Calculated properties

crystal & symmetry & functional & volume [Å3/atom] \\
\hline
VMn$_3$Al$_2$C$_2$ & P6$_3$/mmc, #194 & DFT (r2SCAN) & 11.5 \\
Ca$_3$SiSe$_5$ & P2$_1$, #4 & DFT (r2SCAN) & 28.2 \\